hybrid DFT (HSE06) gives a Si dangling bond (backed by two O and one Si) with added OH near the interface of SiO2 on Si(110) (1.4 Å deep in a-SiO2, measured from interface 1) (remark: one site in one model; the site was built around H, so may be tight; a lower structure may be missing; not checked against measurements) a passivation reaction energy (negative if exothermic) exchanging atoms with O2 molecules and H2 molecules (Fermi level at mid-gap of Si) of -4.94 eV and a defect passivation energy with H2O as the reactant and 1/2 H2 as the byproduct (Fermi energy at the center of the silicon bandgap, negative if exothermic) of -2.33 eV. hybrid DFT (HSE06) gives an As dangling bond (backed by one Al, one Ga and one In) with added OH near the interface of Al2O3 on As-terminated In0.5Ga0.5As(001) (0.8 Å into In0.5Ga0.5As from its As-terminated (001) underside, which forms interface 2 with Al2O3) (remark: one site in one model; the defect moves or rebonds away from this site; the site was built around H, so may be tight; a lower structure may be missing; the passivant doesn't stay bonded at the defect; not checked against measurements) a passivation reaction energy (negative if exothermic) exchanging atoms with O2 molecules and H2 molecules (Fermi level at mid-gap of In0.5Ga0.5As) of -2.68 eV and a passivation reaction energy (negative if exothermic) from H2O, releasing 1/2 H2 (Fermi level at mid-gap of In0.5Ga0.5As) of -0.06 eV.